At the r²SCAN level, Au4Ga3Bi3 (P3m1) (on the lattice of Au4Ga3Sb3) shows a density of electronic states g(E) within roughly 0.2 eV on either side of the Fermi level of 0.346 states/eV per atom.
At the r²SCAN level, Mo$_{3}$Cr$_{2}$ (No. 123) (+1.2% uniaxial strain parallel to [001]) shows a density of electronic states g(E) within roughly 0.2 eV on either side of the Fermi level of 0.575 states/eV per atom, a strain energy per atom of 2.431 meV/atom and a σ (uniaxial, tension positive) of 4.551 GPa.
According to WC, CaCuOSe (No. 129) has a density of electronic states g(E) within roughly 0.2 eV on either side of the Fermi level of 0.878 states/eV per atom.
At the LDA level, TaNbPd (No. 129) (-3% (001) biaxial strain) shows a density of electronic states g(E) within roughly 0.2 eV on either side of the Fermi level of 0.718 states/eV per atom.
According to r²SCAN, TaRhCo$_{4}$ (No. 216) has a density of electronic states g(E) within roughly 0.2 eV on either side of the Fermi level of 1.034 states/eV per atom, a spin polarization around the Fermi energy of -56.01 % and a largest local magnetic moment (spin contribution) of 1.880 Bohr magnetons.
According to rev-vdW-DF2, AlTe$_{3}$ (No. 63) (using the ScTe$_{3}$ cell parameters) has a density of electronic states g(E) within roughly 0.2 eV on either side of the Fermi level of 0.604 states/eV per atom.
According to r²SCAN, CoPtNi$_{2}$Si$_{4}$ (No. 6) (+1% uniaxial strain parallel to [100]) has a density of electronic states g(E) within roughly 0.2 eV on either side of the Fermi level of 0.255 states/eV per atom and a σ (uniaxial, tension positive) of 1.838 GPa.
According to MS-B86bl, Ba$_{2}$IrO$_{4}$ (No. 139) (+1% (001) biaxial strain) has a density of electronic states g(E) within roughly 0.2 eV on either side of the Fermi level of 0.569 states/eV per atom, a strain energy per atom of 2.452 meV/atom and an average in-plane stress (tensile positive) of 2.481 GPa.
At the LDA level, Ta$_{2}$GaC MAX phase (No. 194) shows a density of electronic states g(E) within roughly 0.2 eV on either side of the Fermi level of 0.393 states/eV per atom.
At the r²SCAN level, Sr$_{2}$CuGa (No. 160) shows a density of electronic states g(E) within roughly 0.2 eV on either side of the Fermi level of 0.756 states/eV per atom and an average Fermi velocity of 3.312 10⁵ m/s.
At the r2SCAN-L level, HfNi$_{6}$As (No. 123) shows a density of electronic states g(E) within roughly 0.2 eV on either side of the Fermi level of 0.494 states/eV per atom.
At the r²SCAN level, Mo$_{2}$Cu$_{3}$Ni$_{3}$ (No. 187) (sheared by +2.4% between the [0001] and [11$\bar{2}$0] axes) shows a density of electronic states g(E) within roughly 0.2 eV on either side of the Fermi level of 1.243 states/eV per atom, a strain energy per atom of 1.580 meV/atom and a shear stress τ of 1.714 GPa.
At the optB88-vdW level, a two-dimensional (2D) nanosheet of MoReS$_{4}$ (+1.5% in-plane biaxial strain) shows a density of electronic states g(E) within roughly 0.2 eV on either side of the Fermi level of 0.606 states/eV per atom, a strain energy per atom of 4.025 meV/atom and a mean normal membrane stress (tension positive) of 1.176 N/m.
According to LDA, Bi3Se4 (R-3m) (-2% biaxial strain in the (0001) plane) has a density of electronic states g(E) within roughly 0.2 eV on either side of the Fermi level of 0.489 states/eV per atom, a strain energy per atom of 4.914 meV/atom and an average in-plane stress (tensile positive) of -1.300 GPa.
At the OFR2 level, moly disilicide (MoSi$_{2}$) (No. 63) shows a density of electronic states g(E) within roughly 0.2 eV on either side of the Fermi level of 0.381 states/eV per atom.
According to MS-B86bl, Cs$_{2}$CrBr$_{6}$ (No. 225) (+1% uniaxial strain parallel to [110]) has a density of electronic states g(E) within roughly 0.2 eV on either side of the Fermi level of 1.637 states/eV per atom, a spin polarization around the Fermi energy of 52.56 % and a largest local magnetic moment (spin contribution) of 2.812 Bohr magnetons.
According to HISS, Fe$_{5}$Cd (No. 65) (using the Fe$_{5}$Zn cell parameters) (remark: doubtful: it relaxed to a cell whose proportions differ from the given one's by over 8%) has a density of electronic states g(E) within roughly 0.2 eV on either side of the Fermi level of 0.275 states/eV per atom, a spin polarization around the Fermi energy of -21.84 % and a largest local magnetic moment (spin contribution) of 3.194 Bohr magnetons.
According to PBEsol+SOC, Au$_{5}$AgSb (No. 123) has a density of electronic states g(E) within roughly 0.2 eV on either side of the Fermi level of 0.430 states/eV per atom.
At the BEEF-vdW level, NbPdNO (No. 129) (using the NbNiNO cell parameters) shows a density of electronic states g(E) within roughly 0.2 eV on either side of the Fermi level of 0.390 states/eV per atom.
According to SCAN+rVV10, NiAg$_{6}$ (No. 166) has a density of electronic states g(E) within roughly 0.2 eV on either side of the Fermi level of 0.371 states/eV per atom.
At the r²SCAN level, Sr$_{2}$Fe$_{2}$OSe$_{2}$F$_{2}$ (No. 139) (FM ordering) shows a density of electronic states g(E) within roughly 0.2 eV on either side of the Fermi level of 0.233 states/eV per atom, a spin polarization around the Fermi energy of -99.99 % and a largest local magnetic moment (spin contribution) of 3.536 Bohr magnetons.
According to WC, YNi$_{2}$Ga (No. 194) has a density of electronic states g(E) within roughly 0.2 eV on either side of the Fermi level of 0.565 states/eV per atom.
According to TPSS, Ag$_{5}$GaAs (No. 123) has a density of electronic states g(E) within roughly 0.2 eV on either side of the Fermi level of 0.318 states/eV per atom.
According to r²SCAN, YTeSe2O (P4/nmm) (on the lattice of LaTeSe2O) has a density of electronic states g(E) within roughly 0.2 eV on either side of the Fermi level of 0.149 states/eV per atom.
According to PBEsol, Pt$_{5}$Pd (No. 123) has a density of electronic states g(E) within roughly 0.2 eV on either side of the Fermi level of 1.821 states/eV per atom.
At the r2SCAN-L level, Mg2Zr4CN (P-3m1) shows a density of electronic states g(E) within roughly 0.2 eV on either side of the Fermi level of 0.671 states/eV per atom.
According to vdW-DF-cx, WZr$_{2}$Mo$_{2}$C$_{5}$ (No. 160) has a density of electronic states g(E) within roughly 0.2 eV on either side of the Fermi level of 0.531 states/eV per atom.
At the r²SCAN level, MgLaNi4 (F-43m) (-1.5% biaxial strain in the (001) plane) shows a density of electronic states g(E) within roughly 0.2 eV on either side of the Fermi level of 0.900 states/eV per atom, a strain energy per atom of 3.466 meV/atom and an average in-plane stress (tensile positive) of -2.408 GPa.
At the PBEsol+D3(BJ) level, elemental silver (Ag) (No. 225) (+0.75% (111) biaxial strain) shows a density of electronic states g(E) within roughly 0.2 eV on either side of the Fermi level of 0.256 states/eV per atom and an average Fermi velocity of 14.35 10⁵ m/s.
At the r²SCAN level, Ca$_{2}$VO$_{4}$ (No. 139) shows a density of electronic states g(E) within roughly 0.2 eV on either side of the Fermi level of 0.261 states/eV per atom, a spin polarization around the Fermi energy of 91.87 % and a largest local magnetic moment (spin contribution) of 0.962 Bohr magnetons.
According to PBEsol, Ta$_{5}$W$_{3}$ (No. 229) has a density of electronic states g(E) within roughly 0.2 eV on either side of the Fermi level of 0.913 states/eV per atom.
At the HSE06 level, MnPt$_{2}$PdCo$_{2}$ (No. 99) shows a density of electronic states g(E) within roughly 0.2 eV on either side of the Fermi level of 0.336 states/eV per atom, a spin polarization around the Fermi energy of -34.96 % and a largest local magnetic moment (spin contribution) of 3.867 Bohr magnetons.